Calculated properties

Crystal, Symmetry, Case, Method, Theoretical minimum vertical band gap [eV], lab value
rubidium bromide, "Pm-3m, #221", +2.25% [001]/[110] shear strain, HSE06@PBE, 5.822, "unstrained RbBr (rocksalt, Fm-3m): band gap 7.4 eV"